Simulation summary

optB86b-vdW run on Pb2Tl2Te3 (R-3m) finished: mass per unit volume = 8.21 g cm⁻³, decomposition energy (negative if stable) = 24 meV atom⁻¹